Formula  Symmetry  Theory  m*<sub>h</sub>,∥c [mₑ]  Hole eff. mass (a direction) [mₑ]  Effective mass of holes in the b direction [mₑ]
IrSbS  Pbca, No. 61  r2SCAN  0.87  0.89  1.3